HfZrO₄ (hafnium zirconate) (Pc, no. 7), defect pair of an aluminum-for-hafnium substitution and a nitrogen-for-oxygen substitution, polar orthorhombic phase, Hf and Zr in alternate (001) planes, charge +3, spin 1/2, on the O site with 2 Hf and 1 Zr at a mean 2.11 Å, about C1 symmetry, nucleus: Zr with 7 O at 2.05 to 2.32 Å, 3.11 Å from the atom with the most spin / DD-PBE0 on HSE06 geometries / quadrupole coupling eQVzz/h of ⁹¹Zr: -24.3 MHz / net spin on the atom (in its Voronoi cell): 0.011 electrons
monoclinic zirconium(IV) oxide (P2₁/c, no. 14), vanadium-for-zirconium substitution, charge 0, spin 1/2, about C1 symmetry, nucleus: Zr with 7 O at 2.07 to 2.28 Å, 3.31 Å from the atom with the most spin / r2SCAN on HSE06 geometries (remark: not checked against measurements) / quadrupole coupling eQVzz/h of ⁹¹Zr: -29.2 MHz